Formula  Symmetry  System  Theory  Remark  Total net spin on lanthanum atoms [electrons]  Total net spin on oxygen atoms [electrons]
hexagonal La2O3  P-3m1  O self-interstitial, -1 charge state, S = 1/2, approximate C2h symmetry  DD-PBE0 on HSE06 geometries  this charge is never the stable one  -0.01  1.01